When a surface Al atom (bonded to 3 O, and to F of the adsorbate; 0.4 Å above the adsorbate-free surface's top heavy atom) beside reacted SF4 (split into F3S (on O) and F (on Al)) on clean α-Al2O3(0001) (surface concentration Γ = 0.73 nm⁻²) is calculated with PBEsol ΔSCF on r2SCAN+rVV10 geometries (remark: its lab check passed, but had no case like this; other products may be lower), the ΔBE(Al 2p3/2) vs. the substrate peak is -0.53 eV.
We ran optB86b-vdW on r2SCAN geometries on Fe solute in Hf (space group P63/mmc) (remark: the same calculation in r2SCAN missed its lab check) and found that its equilibrium activation energy for diffusion by the interstitial mechanism, relative to its most stable site is 0.59 eV.
We ran HSE06//r2SCAN+rVV10 on the removal of one surface atom as NH3(g) on reconstructed F/NH-containing amorphous Si3N4 with 6.9 nm⁻² of adsorbed HF (1.16 nm² surface cell) (remark: not checked against measurements; a rebuilt layer, which a real surface needn't reach; an upper bound; one patch of a glass that a learned potential made) and found that its energy of removal at the most favourable site found, using surface ligands where any are needed is 0.34 eV.
When an O atom (bonded to 1 Ga and 3 Zn; 2.62 Å from the defect) at interstitial H (charge -1; as H on metal; nearest metals Zn at 1.6 Å, Zn at 2.0 Å, Zn at 2.7 Å, Zn at 2.9 Å and Zn at 3.0 Å) in non-crystalline Ga-Zn oxide of metal composition Ga:Zn = 1:2 is calculated with HSE06 on r2SCAN geometries (remark: such values missed their lab check; a learned potential made the glass; usually not the lowest form at this charge; includes a lasting rearrangement of the glass), the C_Q(¹⁷O) is -2.56 MHz.
When MoI4* → MoI3* + I* on the Si-terminated Mo5Si3(110) surface is calculated with harmonic transition-state theory on r2SCAN+rVV10//rev-vdW-DF2 (remark: the same calculation in rev-vdW-DF2 missed its lab check on barriers; it probably has a faster way to split; only an estimate, as no saddle converged), the log₁₀ of the forward rate constant k_f (s⁻¹) at 200 °C is 10.0, the log₁₀ of the forward rate constant k_f (s⁻¹) at 300 °C is 10.4, the log₁₀ of the forward rate constant k_f (s⁻¹) at 400 °C is 10.7, the common logarithm of the rate constant of the back reaction in s⁻¹ per site, at 300 °C and unit coverages is -11.1 and the log10 of the reactive sticking coefficient at 300 °C is 0.0.
We ran r2SCAN with HSE06 band edges on Fe(Hf) in baddeleyite-type HfO2 (optimal growth conditions for doping, Fe at -2.59 eV and Hf at -9.21 eV on a chemical-potential scale where the pure elements are 0) (remark: the defect may not keep this charge in a larger cell; an unsure finite-size correction; not checked against measurements) and found that its formation energy at the VBM for charge state -4 is 18.94 eV.
When a gain peak (mostly the N-C stretch of CH3 bonded to N; the higher in wavenumber of 2 such) in the infrared difference spectrum (after less before, reacting groups only, field normal to the surface, 20 cm-1 line width) of the step Hf(NEtMe)4 → Hf(NEtMe)3* + NEtMe* on clean (100) face of silicon with p(2×2)-ordered buckled dimers (cell area 1.2 nm²) is calculated with r2SCAN+rVV10 (remark: the product may have lower forms), the harmonic vibrational frequency is 1018 cm-1.
When an As vacancy near the interface of pseudomorphic Al0.25Ga0.75As on GaAs(001) (2.1 Å into the Al0.25Ga0.75As from interface 1, at a site bonded to 1 Al + 3 Ga) is calculated with HSE06 (remark: one site in one model; one charge is only metastable; this method missed its lab check), the (+2/+1) charge transition level above the VBM of Al0.25Ga0.75As is -0.16 eV and the trap level (+2/+1) below E_C of Al0.25Ga0.75As is 1.73 eV.